DFT results

DFT (PBEsol) run on Cd3Pt (C2/m, #12) finished: density of states within about 0.2 eV of the Fermi level = 0.352 states/eV per atom, mean Fermi velocity = 8.841 10⁵ m/s
PET-OMat-S (machine-learned potential) run on Na2KSb (Fm-3m, #225) finished: bulk modulus = 18 GPa
r2SCAN meta-GGA run on Al4GaInP6 (P3m1, #156), biaxial ε_∥ = -1%, (0001) plane (remark: without LO-TO splitting) finished: highest zone-center phonon = 484 cm⁻¹
HSE06 hybrid DFT run on CrB-type NbB (Cmcm), +1.6% biaxial strain in the (001) plane, other dimensions held finished: calculated band gap = 0.0 eV; vs observed: unstrained NbB (B_f, Cmcm): band gap = 0 eV (a metal, no gap)